Calculated properties

Q: What does r²SCAN+SOC give for CuInAg [P21/m]?
A: The average DOS within approximately ±0.2 eV of the Fermi level is 0.232 states/eV per atom.

Task: estimate the r²SCAN-L result for CdLaY [Cmcm] (remark: doubtful: it includes the strain energy of another functional's geometry).
Answer: formation energy from the elements -0.22 eV/atom

Task: estimate the MS1 result for Bi2ScAlO6 [R3].
Answer: mixing energy relative to BiAlO3 and BiScO3 in the R3c structure 8.982 meV per atom

Q: What does rSCAN give for lithium gallium telluride [P-4m2, No. 115]?
A: The V/N is 29.7 Å3/atom.

Q: What does HSE06+D3(BJ) give for alpha-oxygen (O)?
A: The maximum spin magnetic moment on a single atom is 0.645 Bohr magnetons.

Q: What does DFT (PBEsol) give for KScTe2 [R-3m]?
A: The V/N is 31.3 Å3/atom.

Task: estimate the r2SCAN meta-GGA result for yttrium trialuminide [R-3m, No. 166].
Answer: V/N 19.1 Å3/atom

Task: estimate the MACE-MPA-0 (machine-learned potential) result for LuOH [R-3m, No. 166].
Answer: bulk elastic modulus 113 GPa

Task: estimate the AM05 result for Na3Bi2SbTe6 [C2/m, No. 12] (remark: doubtful: it includes the strain energy of another functional's geometry).
Answer: mixing energy relative to NaBiTe2 and NaSbTe2 in the R-3m structure 0.628 meV per atom

Q: What does DFT (PBEsol) give for zinc-blende ZnS (remark: doubtful: two programs disagree under PBEsol)?
A: The κl,avg (300 K) is 40.93 W m-1 K-1 and the directionally averaged lattice thermal conductivity at 300 K without isotope scattering is 47.85 W m-1 K-1.
Experimentally, ZnS (F-43m) has a thermal conductivity of 0.27 W/(cm K) (cubic, 300 K).

Q: What does DFT (PBEsol) give for ordered InAs0.75Sb0.25 [Pmm2, No. 25]?
A: The formation energy from the elements is -0.15 eV/atom.

Task: estimate the r²SCANh result for NaCl-type sodium bromide (sheared by +1.12% between the [110] and [001] axes).
Answer: computed minimum direct energy gap 5.661 eV, strain energy Es 0.117 meV per atom and σ_shear 0.123 GPa
In experiments on unstrained NaBr (Fm-3m), the band gap is 7.4 eV.